DFT results

| Crystal | Space group | System | Theory | Phonon thermal conductivity in the a direction inside one 100 nm grain [W/(m K)] | Single-grain lattice thermal conductivity κ<sub>l</sub> (b axis, 100 nm grain) [W/(m K)] | Lattice thermal conductivity κ<sub>L</sub> of an individual 100 nm crystallite along the c axis [W/(m K)] |
|---|---|---|---|---|---|---|
| Na2 O6 Si2 Zn1 | Fdd2, #43 | at 300 K | r²SCAN | 2.3 | 1.6 | 2.2 |